Simulation summary

[DD-RSH-CAM] 2H-MoSe2 (space group P63/mmc), Bi on Mo's site: Bi–Se nearest-neighbour bond length for charge -2 = 2.75 Å, displacement of Bi from the lattice site in charge state -2 = 0.16 Å